formula & symmetry & case & method & remark & result \\
\hline
V2C & Pbcn & r2SCAN structure, axes a < c < b & LAK & - & ballistic-limit conductance per cross-sectional area, current crossing the (111) plane 0.376 ×10¹⁵ S/m² \\
baddeleyite-type hafnium(IV) oxide & - & O-site C adjacent to H at an interstitial site, 3-fold Hf-coordinated O site, mean distance 2.08 Å, total magnetic moment 0 μB for q = +3 and 1 μB for q = +2, metastable configuration for q = +3 & DD-r2SCAN & it has rearranged away from the named sites; one charge is never the lowest (negative U); such values missed their lab check & Franck–Condon shift d_FC in charge state +3, from the geometry of charge state +2 2.15 eV \\
decomposition of the BH adsorbate to B and H adatoms on ruthenium (10-15) & - & - & r2SCAN+rVV10//rev-vdW-DF2 & the same calculation in rev-vdW-DF2 missed its lab check & forward activation barrier from the adsorbed reactant 0.13 eV \\
a shorted capacitor of wurtzite Al0.67Sc0.33N (0001) between N-ended WN(0001) electrodes & - & 8 cation planes thick, ordered alloy with zigzag chains of the rarer cation, NiAs-type WN strained to fit the film, abrupt single-domain model, planes counted from the interface that the polarization points away from & r2SCAN+rVV10 & not checked against measurements; an electrode reconstructed & electronic density of states D(E_F) in cation layer 7 0.0030 per eV per cation; electronic density of states D(E_F) in cation layer 8 0.0029 per eV per cation \\
dication [Al(C₂H₃O₂)(H₂O)₅]²⁺ in water & - & octahedral, singlet, ligand bound by 1 carboxyl O; ligand, in any protonation state: acetate & B3LYP-D4/C-PCM with 12 explicit outer waters & - & ⟨r(Al–O_carboxyl)⟩ 1.911 Å; mean Al–O(water) bond distance 1.907 Å; number of H-bonds donated by the solute to the outer waters 9; number of H-bonds accepted by the solute from the outer waters 2 \\
amorphous form of Ga₂O₃ & - & O atom (bonded to 4 Ga; 3.54 Å from the defect) at interstitial H (charge +1; as a hydroxyl; nearest metals Ga at 2.4 Å, Ga at 2.6 Å, Ga at 2.6 Å, Ga at 3.1 Å and Ga at 3.4 Å) & HSE06 on r2SCAN geometries & such values missed their lab check; a learned potential made the glass; includes a lasting rearrangement of the glass & oxygen-17 quadrupolar coupling C_Q -1.77 MHz \\
hydrogenated amorphous SiCN with 39 atomic percent hydrogen (simulated as Si₃₆N₂₂C₂₈H₅₄) & - & one HCl molecule & transition-state theory on rev-vdW-DF2 on r2SCAN+rVV10 geometries & not checked against measurements; the glass is a bond-switching model; may hold only below about 10^4 Pa; for the intact gas, which may also react with the glass; uncertain by an order of magnitude or more; a real film may be far more permeable; in some cells what the saddle joins is unconfirmed, or the top is approximate, as no saddle converged, or the gas reacts beyond the saddle, or one of the path's saddles is unconfirmed, so the barrier may be too low & log10 of the permeability coefficient in mol/(m·s·Pa) at infinite dilution and 25 °C, median over 5 simulation cells -28.4 \\
the reaction Ti(N(CH3)2)3(NH2)(Cp)* → Ti(N(CH3)2)3(Cp)* + NH2* on N/Ti-terminated TiN(100) & - & - & harmonic transition-state theory on RPBE//rev-vdW-DF2 & - & lg(k_fwd/s⁻¹) at 200 °C 13.0; lg(k_fwd/s⁻¹) at 300 °C 13.1; lg(k_fwd/s⁻¹) at 400 °C 13.1; log10 of the reverse rate constant in s⁻¹ at 300 °C, per site at unit coverages 0.5 \\
the reaction Ir(CF3C(O)CC(CF3)O)(CO)2* → Ir(CO)2* + CF3C(O)CC(CF3)O* on Ir(111) & - & - & harmonic transition-state theory on rev-vdW-DF2 & this method missed its lab check on barriers; the barrier may be far too high, as the path may not begin at the reactant's lowest pose & lg(k_fwd/s⁻¹) at 200 °C 8.0; lg(k_fwd/s⁻¹) at 300 °C 8.9; lg(k_fwd/s⁻¹) at 400 °C 9.6; log10 of the reverse rate constant in s⁻¹ at 300 °C, per site at unit coverages 8.8 \\
reaction MoO2Br2(g) + 5 SiH3CH3(g) → MoSi2(s) + SiBr2(g) + 2 SiO(g) + 15/2 H2(g) + 5 CH3(g) & - & - & ωB97M(2) with measured sublimation enthalpies and rev-vdW-DF2's formation energy of the solid & the same calculation in ωB97M-V missed its lab check & Δ_rH(298 K) 11.34 eV \\
gaseous MoCl5(C2H4) & - & - & ωB97M-V//PBE0-D3(BJ) & - & spin multiplicity 2S+1 of the electronic ground state 2 \\
(111) intrinsic stacking fault in a zinc-blende CdTe₀.₆₆₇Se₀.₃₃₃ random alloy & - & without solute segregation & PBEsol on r2SCAN geometries & the same calculation in r2SCAN missed its lab check & stacking fault energy 8.9 mJ/m² \\